Calculated properties

DFT-PBE predicts that Al2GaAs3 (I-4m2, tetragonal) has a speed of sound (longitudinal, polycrystalline) of 5.416 km/s, a vt (polycrystal) of 3.159 km/s and a Debye temperature from elastic constants of 361.3 K.